crystal; system; theory; remark; reaction energy for separately adsorbed reactants and products [eV]
reaction of adsorbed H2 with adsorbed F to give adsorbed HF and adsorbed H on Rh(111) pre-covered with 11.9 F atoms per nm²; 1.01 nm² surface supercell; rev-vdW-DF2; "not checked against measurements; an adsorbed state may be short-lived"; -1.68
the reaction Rh(PF3)* → Rh* + PF3* on Si-terminated MnP-type RhSi(011) (axes b < a < c) precovered with 15.2 Si per nm²; 1.58 nm² cell; rev-vdW-DF2; this method puts whole depositions too far uphill; 1.44